First-principles data

Formula	Space group	Functional	Shear modulus μ [GPa]	Young's modulus (Y) [GPa]
K5Ti3F14	P4/mnc	r²SCAN+U	17	44
TiWB2	Pmc21	DFT-PBEsol	236	560